vacuum-separated ZrO2 (101) slab containing 5 cation planes and constructed from the tetragonal structure (space group P42/nmc), planes indexed using lattice constants 3.6, 3.6, 5.2 Å, after adsorption of 5 H2O on each face of the 45 Å² cell by r²SCAN+rVV10 (remark: not checked against measurements; some molecules are loosely bound and turn easily; sensitive to the arrangement of H; the k-mesh can miss a band edge) => bulk-referenced EA on the higher-vacuum-level side of the slab 2.00 eV, Eea relative to the bulk conduction-band edge (face with the lower vacuum energy) 0.79 eV
a free-standing (001) film of 3 cation layers cut from polar orthorhombic (Pca21) HfO2, polar axis c, with 2 H2O taken up on each face and 1 × (H⁺ taken off on the positive face and H⁺ added on the negative face) per 26 Å² cell by r²SCAN+rVV10 (remark: not checked against measurements; sensitive to the arrangement of H; the k-mesh can miss a band edge) => electron affinity of the P+ face measured from the bulk EC 1.13 eV, electron affinity from the bulk CBM at the negative polar surface 0.64 eV
unsupported (101) slab of rutile TiO2 (space group P42/mnm) containing 6 cation layers, 2×1 slab model with a 50 Å² cross section, 2 HF added to each of its two faces by r²SCAN+rVV10 (remark: not checked against measurements; sensitive to the arrangement of H; the k-mesh can miss a band edge) => bulk-referenced electron affinity (average of the two surfaces) 5.51 eV
unsupported 6-cation-layer (100) slab cleaved from ferroelectric o-Hf0.5Zr0.5O2 (Pca21), spontaneous polarization along c, Hf/Zr/Hf/Zr plane sequence, top and bottom surfaces each with 3 H2O added per 26 Å² by one-shot HSE06 on r²SCAN+rVV10 orbitals and geometries (remark: not checked against measurements; some molecules are loosely bound and turn easily; sensitive to the arrangement of H; the k-mesh can miss a band edge) => electron affinity of the P+ face measured from the bulk EC 0.30 eV, electron affinity from the bulk CBM at the negative polar surface 1.60 eV